- amorphous In-Ga oxide (In:Ga = 1:1), O atom (neighbours In at 2.09 Å (which has 5 O), In at 2.09 Å (5 O), In at 2.15 Å (6 O); 2.42 Å from the defect) at an O vacancy (charge +2; the missing O was bonded to 3 In and 1 Ga; nearest metals Ga at 2.0 Å, In at 2.3 Å, In at 2.5 Å, In at 2.7 Å and In at 3.3 Å): LAK ΔSCF on r2SCAN geometries (remark: not checked against measurements; a learned potential made the glass; without the cell's charged background, about 0.2 eV higher per unit of positive charge) ΔBE(O 1s) relative to the O mean in the defect-free film -0.16 eV
- reaction SiI$_3$(a) → SiI$_2$(a) + I(a) on IrSi(011), Si termination, b < a < c axis convention: harmonic transition-state theory on r2SCAN+rVV10//rev-vdW-DF2 (remark: the same calculation in rev-vdW-DF2 missed its lab check on barriers; the saddle has no imaginary mode on a rigid slab) lg(k$_{fwd}$/s⁻¹) at 200 °C 12.2, lg(k$_{fwd}$/s⁻¹) at 300 °C 12.2, lg(k$_{fwd}$/s⁻¹) at 400 °C 12.2, log10 of the backward rate constant in site⁻¹ s⁻¹ at 300 °C and unit coverages 5.0
- In-Ga-Zn oxide (amorphous, 1:3:6 metal atomic ratio), Zn atom (bonded to 4 O at 1.91 to 2.13 Å), sample 1, generated by quenching, no defect introduced: LAK on r2SCAN geometries (remark: such values missed their lab check; a learned potential made the glass) ⁶⁷Zn quadrupole coupling constant (C_Q) 30.3 MHz
- Au_6/NH-TiN(111) (full NH layer on the next N sites), lowest total energy among the structures sampled, no cluster-surface reaction: RPBE (remark: the same calculation in r2SCAN+rVV10 missed its lab check; a larger cell may hold a lower, longer shape; an idealized termination) average adatom–adatom binding energy per atom of the cluster, isolated-adatom reference (positive = attractive) 0.61 eV, E$_{detach}$ (one atom to an isolated adatom) 1.05 eV, energy per atom relative to the bulk metal 0.72 eV, E$_b$ = (E$_{slab}$ + n E$_{atom}$ − E$_{cluster}$/slab)/n 1.74 eV, binding energy relative to separate adsorbed clusters of 4 and 2 atoms (positive if bound) 1.53 eV, binding energy relative to separate adsorbed clusters of 3 and 3 atoms (positive if bound) 0.69 eV